First-principles data

At the r2SCAN+U level, Zn2FeInO5 (P63/mmc) shows a volume of 11.9 Å³ per atom.
At the r2SCAN+rVV10 level, MnNi2P2 (P-3m1, No. 164) shows a volume of 12.8 Å³ per atom.
According to PBE, cinnabar HgTe (P3121) has a density ρ of 8.06 g/cm^3, a ΔE vs. competing phases of 57 meV atom⁻¹ and an energy of cohesion of 1.41 eV per atom. Experiment gives HgTe (F-43m) a density of 8.079 g/cm³ (single crystal, 290 K) and a cohesive energy of 1.65 eV per atom.
At the r2SCAN+D4 level, YBr (P2_1/m, No. 11) shows a volume of 30.2 Å³ per atom.
At the r2SCAN level, Ag2ZnO2 (C2/c, No. 15) shows a net magnetization of 0.00 μ_B/atom.
According to r2SCAN, K3Fe2O4 (Fddd, No. 70) has a density ρ of 3.45 g/cm^3 and an energy of cohesion of 4.16 eV per atom.
At the r2SCAN+rVV10 level, ZrS2Br2 (C2/m) shows a density ρ of 3.97 g/cm^3, a ΔE vs. competing phases of -8 meV atom⁻¹ and an energy of cohesion of 4.39 eV per atom.
At the r2SCAN+U+rVV10 level, CuMn3Cl8 (C2/m, No. 12) shows a volume of 21.3 Å³ per atom.